Simulation summary

Calculations on a silver-on-gold substitution (Ag_Au) (next to 6 Au and 6 Pd) in Pd₂Au₇ in P-31m, #162 (1 in 21) with r2SCAN yield a lattice parameter a of 5.010 Å, a c of 6.994 Å, a ⟨dNN⟩ (dopant site, 12-fold coordination) of 2.868 Å and a change in average atomic volume of -0.046 %.